Calculated properties

formula	symmetry	case	method	remark	result
β-Si3N4(0001) with 6.0 Si-H and 6.0 NH per nm²	-	Cl atom (bonded to Hf; one of 4 alike) of intact adsorbed HfCl4, adsorption density 0.67 nm⁻²	r²SCAN ΔSCF on r²SCAN+rVV10 geometries	not checked against measurements	core-level Cl 2p3/2 binding-energy shift (relative to Cl bonded to Hf in gaseous HfCl4) -1.75 eV; initial-state part of the Cl 2p3/2 shift (relative to Cl bonded to Hf in gaseous HfCl4) -0.65 eV; final-state (screening) part of the Cl 2p3/2 shift (relative to Cl bonded to Hf in gaseous HfCl4) -1.10 eV
gas-phase oxidative addition Rh(EtCp) + H2O → RhH(EtCp)(OH)	-	-	ωB97M-V//ωB97X-D3(BJ)	this method missed its lab check on transition metals' reaction enthalpies	reaction enthalpy at 298 K -99.2 kJ/mol; Gibbs energy of reaction at 100 °C and 1 bar -36.3 kJ/mol; Gibbs energy of reaction at 200 °C and 1 bar -19.2 kJ/mol; Gibbs energy of reaction at 300 °C and 1 bar -2.2 kJ/mol; Gibbs energy of reaction at 400 °C and 1 bar 14.7 kJ/mol
hydroxylated α-cristobalite SiO₂(101) (single silanols, 4.9 OH/nm²)	-	reaction O-SiI3* + H2O → O-SiI2(OH)* + HI (co-reactant's ligand exchange; following O-H* + SiI4 → O-SiI3* + HI; the grafted Si is bonded to one O of the surface), 1.63 nm² surface cell	r²SCAN+rVV10	-	Si-O distance at the transition state (a bond that the reaction forms) 1.75 Å; H-O distance at the transition state (a bond that the reaction forms) 1.32 Å; H-I distance at the transition state (a bond that the reaction forms) 2.27 Å; O-H distance at the transition state (a bond that the reaction breaks, shorter of two) 1.01 Å; O-H distance at the transition state (a bond that the reaction breaks, longer of two) 1.11 Å; Si-I distance at the transition state (a bond that the reaction breaks) 3.26 Å
O vacancy near the amorphous ZrO₂/amorphous SiO₂ interface	-	at a depth of 5.6 Å in amorphous SiO₂ from interface 2, 2-fold coordinated by Si, E_F = E_VBM of a-ZrO₂, relative to molecular O₂	HISS	one site in one model; not checked against measurements	formation energy (charge 0) 5.26 eV
reaction MoCp(CO)(NO)* → Mo(CO)(NO)* + (Cp)* on Mo(111)	-	-	rev-vdW-DF2	this method puts whole depositions too far uphill	reaction energy (each species adsorbed separately) -0.04 eV
monoclinic gallium sesquioxide	-	Si atom occupying a Ga lattice site adjacent to a C atom occupying an O lattice site (Si_{Ga}–C_{O}), charge 0, at a 3-fold site of O and a 4-fold site of Ga, C1 symmetry, atom: the defect's C, with 1 Si and 2 Ga as neighbours	r2SCAN	-	single-atom (Einstein) wavenumber (stiffest axis, with all other atoms held) 898 cm-1; single-atom (Einstein) wavenumber (middle axis, with all other atoms held) 796 cm-1; single-atom (Einstein) wavenumber (softest axis, with all other atoms held) 395 cm-1
hexagonal titanium	P6₃/mmc, no. 194	substitutional Al on the Ti site at the maximum of the generalized stacking fault energy (GSFE) curve for 1/3[1̄21̄0] slip on the (101̄0) plane	RPBE on r²SCAN geometries	not checked against measurements	segregation energy (on the site nearest the fault plane, negative if bound) 0.229 eV; segregation energy (on the lowest site near the fault, negative if bound) -0.057 eV
amorphous Ga-Zn mixed oxide with a molar Ga-to-Zn ratio of 2:1	-	O atom (bonded to 1 Ga and 2 Zn at 1.82 to 1.95 Å), quenched structure 8, no defects	HSE06 on r²SCAN geometries	such values missed their lab check; a learned potential made the glass	quadrupole coupling C_Q of ¹⁷O 5.10 MHz
(111) surface of germanium with every outermost atom terminated by a single hydrogen atom	-	etch step (*Ge)3Ge(OCH3) + H2O(g) → (*Ge)2Ge(OCH3)(OH) + *GeH (H2O breaking the Ge-Ge back bond), 1.25 nm² supercell	r²SCAN+rVV10	-	change in the cell's outward dipole (at the transition state, from the surface before the step) 0.18 e Å; Hirshfeld charge of the reacting O atom (at the transition state) -0.20 e; Hirshfeld charge of the reacting H atom (at the transition state) 0.01 e; change in the cell's outward dipole (with the products adsorbed, from the surface before the step) 0.15 e Å
anatase titanium(IV) oxide	-	Y atom occupying a Ti lattice site adjacent to an Y atom occupying a Ti lattice site (Y_{Ti}–Y_{Ti}), charge -1, spin 1/2, about C1 symmetry, nucleus: Y with 6 O at 2.09 to 2.37 Å, part of the defect, 2.37 Å from the atom with the most spin	DD-PBE0 on HSE06 geometries	-	net spin on the atom (in its Voronoi cell) -0.001 electrons
4H-carborundum	P6₃mc, no. 186	Mg atom occupying a Si lattice site adjacent to a Mg atom occupying a Si lattice site (Mg_{Si}–Mg_{Si}), 4H polytype, charge +1, spin 5/2, on the hexagonal site of Si and the quasi-cubic site of Si, about Cs symmetry, nucleus: C with 4 Si at 1.88 to 1.89 Å, 5.58 Å from the atom with the most spin, mean of 2 alike	r²SCAN on HSE06 geometries	in a test radical the isotropic part was over 25% off the all-electron value	isotropic ¹³C hyperfine coupling a 4.34 MHz; axial ¹³C hyperfine coupling b (A∥ = a + 2b) 2.02 MHz
baddeleyite (zirconium(IV) oxide)	-	La atom occupying a Zr lattice site (La_{Zr}), total magnetic moment 3 μB for q = +2 and 2 μB for q = +1	HISS	the same atoms are lower as another defect; such values missed their lab check	vertical emission energy if radiative (electron capture at charge +2) 3.81 eV
normal Si-O bond in the near-interface region of SiO₂ on the polar faces of 4H-SiC (interface model 4)	-	1.4 Å into the amorphous SiO2 from interface 1, the Si face, (0001), of 4H-SiC against SiO2, total charge 0, reaction: Si-O + H2 → Si-H + H-O	HSE06	one path at one site in one model; not checked against measurements	forward barrier 2.32 eV; reverse barrier 0.94 eV; reaction energy (final less initial state) 1.38 eV
amorphous In-Zn mixed oxide with a molar In-to-Zn ratio of 2:1	-	O atom (bonded to 3 In and 1 Zn; 3.86 Å from the defect) at interstitial H (charge +1; as a hydroxyl; nearest metals Zn at 2.3 Å, In at 2.6 Å, In at 2.7 Å, In at 2.7 Å and In at 2.8 Å)	LAK on r²SCAN geometries	such values missed their lab check; a learned potential made the glass; the structure isn't a minimum in HSE06; the sign means little, as η is near 1	quadrupole coupling C_Q of ¹⁷O -1.07 MHz
SiO₂ on strained Si₀.₇₅Ge₀.₂₅(001) lattice-matched in plane to Si	-	interstitial H (charge -1; 4.5 Å into the amorphous SiO2 from the interface; nearest its centre are H at 0.0 Å, Si at 1.5 Å and O at 2.3 Å) in a stack	PBEsol on HSE06 geometries	atoms' shifts narrowly missed their lab check; one small model of the interface; the alloy is an ordered stand-in	initial-state Si 2p binding-energy shift caused by the defect (one atom 3.7 Å from the defect's centre) -0.39 eV; initial-state Si 2p binding-energy shift caused by the defect (one atom 3.8 Å from the defect's centre) -0.52 eV
Si(100) 2×1 with both atoms of every dimer bearing one Cl	-	etch step (*O)(*Si)(*SiCl)SiCl + Cl(g) → (*O)(*SiCl)SiCl2 + *Si• (Cl• breaking the Si-Si back bond; O inserted in one of its back bonds), surface unit cell of 1.18 nm²	HSE06-D3(BJ)//r²SCAN+rVV10 with a CCSD(T) cluster correction	not checked against measurements; without the halogen atom's spin-orbit coupling	adsorption energy before reaction (negative if bound) -0.15 eV; reaction energy (from the separated reactants to the product) -1.89 eV